Computed values

When YNbO4 (β-fergusonite, C2/c) is measured, the density is 5.57 g/cm³ (calculated from cell). SCAN gives YNbO4 (P2/c) a crystallographic density Dx of 5.59 g/cm3.